Simulation summary

AlGa3P4 (P-43m, #215)
functional: SCAN
excess enthalpy over a mechanical mixture of F-43m GaP and F-43m AlP: 2.025 meV per atom

Al3GaP4 (P-43m)
functional: GFN1-xTB (tight binding)
excess enthalpy over a mechanical mixture of F-43m GaP and F-43m AlP: -35.34 meV per atom